First-principles data

Crystal; Space group; System; experiment; Method; Remark; Result
ε-Ag3Sn; Pmmn; (100) surface, 7.2 Å film; -; PBE; doubtful: it includes the strain energy of another functional's geometry; surface energy γ 0.66 J m⁻²
Sb2SeTe2; -; free-standing 2D crystal; -; PW91; doubtful; electron affinity (EA) 4.34 eV
ordered Hf0.5Zr0.25Ti0.25O2; C2/m; neutral Ti antisite on the Hf site (TiHf), 36-atom cell, from the pure elements; -; PBE; doubtful; ΔE_f 1.53 eV
(11-20) Si2CGe surface; P3m1; 3.4 Å film; -; LDA; -; VBM depth below vacuum 5.07 eV
hafnium germanate; C2/c; vanadium atom occupying a Hf lattice site, 1 in 4; -; B3LYP; -; "theoretical energy separation between the highest filled and lowest empty states 3.108 eV; maximum local spin moment 1.037 μ_B"
HfTeS2; P21/m; -; -; vdW-DF-cx; -; density of states within about 0.2 eV of the Fermi energy 0.070 states/eV per atom
NiRuSi2; Pmn21; Al atom occupying a Si lattice site (AlSi) (site 2 of 2), 6.25% Al; -; PBE; -; theoretical energy separation between the highest filled and lowest empty states 0.000 eV
SnSiO4; Cmmm; -; -; HSE06; -; theoretical band gap 3.98 eV
(110) GaRhNb2 surface; Pmmm; 9.3 Å film; -; WC; doubtful: it includes the strain energy of another functional's geometry; surface energy γ 1.98 J m⁻²
Ni3Co3Fe2; P4mm; -; -; SevenNet-0 (machine-learned potential); -; "polycrystalline shear modulus in the Voigt-Reuss-Hill approximation 44.06 GPa; Young's modulus (Voigt–Reuss–Hill average) 120.6 GPa; elastic modulus C11 185.2 GPa; elastic modulus C12 142.2 GPa; elastic modulus C13 137.3 GPa; elastic modulus C33 174.7 GPa"
vacancy-ordered double perovskite cesium zirconium iodide; -; Sb atom occupying a Zr lattice site (SbZr), 1 in 4; -; r²SCAN; -; "lattice constant a 11.84 Å; ⟨d⟩ from the doped site to its 6 NNs 2.937 Å; atomic volume change ΔΩ/Ω_0 0.344 %"
GeSiO4; I41md; (110) surface, 4.3 Å film; -; SCAN; -; theoretical band gap 3.71 eV
Hg2Zn3SeTe4; Imm2; -; -; PBE+D3; -; hole conductivity effective mass (directional harmonic mean) 0.125 m0
ordered In0.25Ga0.75Se0.5S0.5; P3m1; As atom occupying a Se lattice site (AsSe) (site 1 of 2), 1 in 8; -; PBE+D3(BJ); doubtful: the moment doesn't fit the electron count, so bands are partly filled on this k-mesh; "total magnetization of the cell 0.557 μ_B; maximum local spin moment 0.056 μ_B"
rock salt scandium phosphide; -; -; band gap = 1.1 eV; LDA; -; theoretical band gap 0.00 eV
ordered Zr0.25Ti0.75O2; Pm; neutral Ti interstitial (Ti_i), 24-atom cell; -; PBE; -; "total magnetization of the cell 1.998 μ_B; maximum local spin moment 1.123 μ_B"